Calculations on monoclinic MgPuO4 (space group P2_1/c, No. 14) with DFT-r2SCAN yield a Pu spin moment magnitude (with SOC) of 1.75 μ_B and a total spin mag. moment incl. SO coupling of 1.88 μB per formula unit.

Calculations on orthorhombic Li2SO4 (space group Cmcm, No. 63) with DFT-r2SCAN yield a B0 of 62 GPa. As measured, Li2SO4 (fcc, Fm-3m) has a bulk modulus of 19.7 GPa (single crystal, 920 K, calculated from measured elastic constants, Brillouin scattering).

Calculations on tetragonal BaLaTi2O6 (space group P4/mmm, No. 123) with r2SCAN+U yield a net spin moment of 0.10 μB/atom.

Calculations on tetragonal MgCuIn4 (space group I4/mcm, No. 140) with DFT-r2SCAN yield a single-crystal elastic constant C11 of 92.8 GPa, a single-crystal elastic constant C12 of 30.2 GPa, a single-crystal elastic constant C13 of 39.2 GPa, a single-crystal elastic constant C33 of 93.0 GPa, a single-crystal elastic constant C44 of 22.7 GPa and a single-crystal elastic constant C66 of 21.5 GPa.

Calculations on monoclinic Ca3PdAg (space group P2_1/c, No. 14) with DFT-r2SCAN yield a mean atomic volume of 28.1 Å^3/atom.

With DFT-r2SCAN, we obtain for monoclinic NiInNbSe3 (space group P2_1/m, No. 11) a ρλ figure of merit along the worst transport axis of 571 ×10⁻¹⁶ Ω m².

Calculations on delta-TaN (space group Fm-3m, No. 225) with DFT-r2SCAN yield a Bader volume averaged over Ta sites of 10.9 Å³ and a Bader volume averaged over N sites of 10.3 Å³.

Calculations on monoclinic AgInCl5 (space group C2/c, No. 15) with r2SCAN+rVV10 shifted to the HSE06 gap yield a long-wavelength refractive index of 2.09, an ion-clamped dielectric constant of 4.35, an index of refraction at 589 nm of 2.47, a Δn (long-wavelength limit) of 0.441, a birefringence value (Δn) at λ = 589 nm of 0.789 and a direct-transition absorption onset at α = 1 × 10⁴ cm⁻¹ of 1.63 eV.

With DFT-r2SCAN, we obtain for orthorhombic BiGa2OF7 (space group Imm2, No. 44) a conduction-band density-of-states effective mass of 1.9 m_e, an effective density of states in the conduction band at 300 K of 6.8e+19 cm^-3, an energy separation to the next conduction band of 0.65 eV, a hole mass of 2.1 m_e, an effective hole mass for density of states calculations of 11 m_e and a 300 K effective density of valence-band states NV of 9.1e+20 cm^-3.

Calculations on orthorhombic RbLuNiO3 (space group Cmcm, No. 63) with DFT-HSE06 yield a size of the largest magnetic moment inside any nickel atomic sphere of 1.58 μ_B.

Calculations on tetragonal La2Pt6GaB (space group I4mm, No. 107) with DFT-r2SCAN yield a volume-normalized absorption cross section of a small nanosphere in water (400–700 nm) of 14 μm²/μm³ and a volume-normalized absorption cross section of a small nanosphere in water (700–1350 nm) of 3.3 μm²/μm³.

Calculations on Ga2Al (space group P4/mmm) with DFT-r2SCAN yield a hyperbolic spectral bandwidth Δ(ħω) of 0.00 eV and an average imaginary part of the interband relative permittivity (800–2500 nm) of 45.

Calculations on tetragonal Y3CuAg2 (space group P4/mmm, No. 123) with DFT-r2SCAN yield a single-crystal elastic constant C11 of 112 GPa, a single-crystal elastic constant C12 of 51.6 GPa, a single-crystal elastic constant C13 of 55.2 GPa, a single-crystal elastic constant C33 of 110 GPa, a single-crystal elastic constant C44 of 35.1 GPa and a single-crystal elastic constant C66 of 33.8 GPa.

With DFT-r2SCAN, we obtain for tetragonal Ti3FePt12 (space group P4/mmm, No. 123) a formation energy per atom of -0.78 eV/atom.

With DFT-r2SCAN, we obtain for orthorhombic Y2RhIrGa4 (space group Amm2, No. 38) a shear modulus G of 34.1 GPa, a Young's modulus of elasticity of 92.3 GPa, a Poisson ratio (ν) of 0.36, a mass density of 8.59 g/cm^3, a bulk modulus of elasticity of 100 GPa and a Ranganathan–Ostoja-Starzewski anisotropy index of 3.6.

Calculations on Ca13Y6F43 (space group R3) with DFT-r2SCAN yield a number of interstitial electrons per formula unit of 0.04.

Calculations on UWC2 (space group Pnma) with DFT-r2SCAN yield an occupied C 2p band centre relative to EF of -3.73 eV.

With DFT-r2SCAN, we obtain for tetragonal LaSnO (space group P4/nmm, No. 129) a Bader volume averaged over La sites of 21.2 Å³, a Bader volume averaged over Sn sites of 35.1 Å³ and a Bader volume averaged over O sites of 14.1 Å³.

Calculations on monoclinic KHg2F8 (space group C2/m, No. 12) with r2SCAN+rVV10 yield an effective hole mass for density of states calculations of 12 m_e, a 300 K effective density of valence-band states NV of 1.1e+21 cm^-3 and an energy separation to the next valence band of the same spin of 1.27 eV.

With r2SCAN+rVV10, we obtain for monoclinic TiNbSe4 (space group P2/m, No. 10) a B0 of 39 GPa.

Calculations on monoclinic Cu2In2TeS3 (space group C2, No. 5) with DFT-r2SCAN yield a distance between the nearest copper and sulfur atoms of 2.31 angstrom, a distance between the nearest indium and sulfur atoms of 2.50 angstrom and a distance between the nearest copper and tellurium atoms of 2.59 angstrom.

Calculations on La4NiPt3 (space group Pmm2) with DFT-r2SCAN yield a lanthanum 5d density of states at the Fermi energy per eV per lanthanum atom of 0.89, a lanthanum 4f density of states at the Fermi energy per eV per lanthanum atom of 0.090, a nickel 3d density of states at the Fermi energy per eV per nickel atom of 0.29 and a platinum 5d density of states at the Fermi energy per eV per platinum atom of 0.12.

Calculations on trigonal CaLa2In3 (space group P-3m1, No. 164) with DFT-r2SCAN yield a calcium 3d density of states at the Fermi energy per eV per calcium atom of 0.40, a lanthanum 5d density of states at the Fermi energy per eV per lanthanum atom of 0.74, a lanthanum 4f density of states at the Fermi energy per eV per lanthanum atom of 0.11, an indium 5s density of states at the Fermi energy per eV per indium atom of 0.040 and an indium 5p density of states at the Fermi energy per eV per indium atom of 0.37.

With DFT-r2SCAN, we obtain for ScPtGa4 (space group Cmcm) a Re εr at 633 nm wavelength of 0.02 and an imaginary part of the relative permittivity at 633 nm of 30.